- Hf2VPtN [P4/mmm], neutral Hf-on-V antisite, 30-atom cell: DFT (r2SCAN) avg. 1NN radial relaxation around the defect (+ outward, − inward) 0.112 Å, maximum host-atom displacement 0.112 Å
- Pt2BiTe3 [P-3m1, no. 164], neutral Te_Bi defect, 36-atom host supercell: DFT (r2SCAN) avg. 1NN radial relaxation around the defect (+ outward, − inward) -0.031 Å, maximum host-atom displacement 0.069 Å
- LaPtSbO6 [P312], neutral Sb vacancy, 54-atom cell: DFT (r2SCAN) avg. 1NN radial relaxation around the defect (+ outward, − inward) 0.272 Å, maximum host-atom displacement 0.299 Å
- HfCoIn5 [P4/mmm, no. 123], neutral Vac_Co defect, 28-atom host supercell: DFT (r2SCAN) avg. 1NN radial relaxation around the defect (+ outward, − inward) -0.038 Å, maximum host-atom displacement 0.039 Å
- silver aluminum diselenide [P-4m2, no. 115], neutral Vac_Se defect, 32-atom host supercell: hybrid DFT (HSE06) avg. 1NN radial relaxation around the defect (+ outward, − inward) -0.831 Å, maximum host-atom displacement 1.926 Å
- ScAg8Zn4 [C2/m, no. 12], neutral Zn_Ag defect (14-fold site), 26-atom host supercell: DFT (r2SCAN) avg. 1NN radial relaxation around the defect (+ outward, − inward) -0.019 Å, maximum host-atom displacement 0.145 Å
- Hf3NbTi2C6 [C2/m], neutral Ti vacancy, 24-atom cell: DFT (r2SCAN) avg. 1NN radial relaxation around the defect (+ outward, − inward) 0.091 Å, maximum host-atom displacement 0.097 Å
- Ba4As2ClI [P2/m, no. 10], neutral Vac_Cl defect, 32-atom host supercell: DFT (r2SCAN) avg. 1NN radial relaxation around the defect (+ outward, − inward) 0.048 Å, maximum host-atom displacement 0.057 Å
- YScTl2Te4 [P2/m, no. 10], neutral Vac_Y defect, 32-atom host supercell: DFT (r2SCAN) avg. 1NN radial relaxation around the defect (+ outward, − inward) -0.020 Å, maximum host-atom displacement 0.218 Å
- MgSc2Ru4Al [P4/mmm, no. 123], neutral Vac_Mg defect, 32-atom host supercell: DFT (r2SCAN) avg. 1NN radial relaxation around the defect (+ outward, − inward) -0.102 Å, maximum host-atom displacement 0.105 Å
- Sr2CrNbO6 [C2/m, no. 12], neutral Vac_Sr defect, 30-atom host supercell: DFT (r2SCAN) (remark: not the ground state) avg. 1NN radial relaxation around the defect (+ outward, − inward) 0.054 Å, maximum host-atom displacement 0.212 Å
- Pd5Al3 [P63/mcm], neutral Pd vacancy (8-fold site), 32-atom cell: DFT (r2SCAN) avg. 1NN radial relaxation around the defect (+ outward, − inward) -0.091 Å, maximum host-atom displacement 0.128 Å